Compound  Space group  Functional  Result
RuIr₅Ga₆  #71  r²SCAN  field gradient Vzz (Ru) -1.27 ×10²¹ V/m²; field gradient's asymmetry (Ru) 0.75; quadrupole coupling size (Ru) 14.1 MHz; highest NQR line (Ru) 3.90 MHz
LaMgPd₂Ga  #119  r²SCAN  field gradient Vzz (Ga) -2.01 ×10²¹ V/m²; field gradient's asymmetry (Ga) 0.00; quadrupole coupling size (Ga) 8.31 MHz; highest NQR line (Ga) 4.16 MHz
Mg₂Pd₇Sb₂  #44  r²SCAN  field gradient Vzz (Sb) 4.57 ×10²¹ V/m²; field gradient's asymmetry (Sb) 0.72; quadrupole coupling size (Sb) 60.0 MHz; highest NQR line (Sb) 16.6 MHz
Zr₂RhAl₃  #194  r²SCAN  field gradient Vzz (Zr) 2.52 ×10²¹ V/m²; field gradient's asymmetry (Zr) 0.00; quadrupole coupling size (Zr) 10.7 MHz; highest NQR line (Zr) 3.22 MHz; field gradient Vzz (Rh) 3.00 ×10²¹ V/m²; field gradient's asymmetry (Rh) 0.00
TbPdSb  P63/mmc  r²SCAN  field gradient Vzz (Pd) 9.53 ×10²¹ V/m²; field gradient's asymmetry (Pd) 0.00; quadrupole coupling size (Pd) 152 MHz; highest NQR line (Pd) 45.6 MHz; field gradient Vzz (Sb) -7.18 ×10²¹ V/m²; field gradient's asymmetry (Sb) 0.00
Li₃BiBr₆  #5  r2SCAN+rVV10  field gradient Vzz (Bi) -3.93 ×10²¹ V/m²; field gradient's asymmetry (Bi) 0.75; quadrupole coupling size (Bi) 40.1 MHz; highest NQR line (Bi) 6.36 MHz
La5SnBi2  Pbam  r2SCAN+rVV10  field gradient Vzz (Sn) 11.9 ×10²¹ V/m²; field gradient's asymmetry (Sn) 0.44; field gradient Vzz (Bi) -9.08 ×10²¹ V/m²; field gradient's asymmetry (Bi) 0.64; quadrupole coupling size (Bi) 92.7 MHz; highest NQR line (Bi) 14.9 MHz
Ca₄RhSb  #15  r²SCAN  field gradient Vzz (Rh) -10.3 ×10²¹ V/m²; field gradient's asymmetry (Rh) 0.67; field gradient Vzz (Sb) 7.81 ×10²¹ V/m²; field gradient's asymmetry (Sb) 0.01; quadrupole coupling size (Sb) 102 MHz; highest NQR line (Sb) 30.7 MHz